First-principles data

* delafossite YCuO2 [R-3m, No. 166], temperature: 300: r2SCAN+U lattice thermal conductivity in its best direction at 300 K by the Boltzmann equation in r2SCAN+U 25.34 W/(m K), mean lattice thermal conductivity with one isotope of each element at 300 K by the Boltzmann equation in r2SCAN+U 21.95 W/(m K), share of the heat-carrying phonons' scattering that is by four-phonon collisions at 300 K by the Boltzmann equation in r2SCAN+U 13.5 %, free path beyond which half of the heat is carried at 300 K by the Boltzmann equation in r2SCAN+U 133.1 nm, lattice thermal conductivity along c at 300 K by the Boltzmann equation in r2SCAN+U 25.34 W/(m K)